[PBE+D3] ZnO [F-43m, no. 216], gallium-for-zinc substitution (GaZn), 1 in every 16 substituted (remark: doubtful: it includes the strain energy of another functional's geometry): substitutional energy = -0.69 eV
[PET-OMAD-S (machine-learned potential)] In [Fm-3m], Cd substituting for In, 1 in 27: substitutional energy = 0.06 eV
[PET-OMat-S (machine-learned potential)] MoN [P63/mmc, no. 194], manganese-for-molybdenum substitution (MnMo) (site 1 of 2), biaxial ε∥ = -0.8% on (0001), doping level 1/16: substitutional energy = 0.35 eV
[rev-vdW-DF2] HgCd7Se6Te2 [Amm2, no. 38], chlorine-for-selenium substitution (ClSe) (site 4 of 4), 1 in every 12 substituted (remark: doubtful: it includes the strain energy of another functional's geometry): substitutional energy = -0.12 eV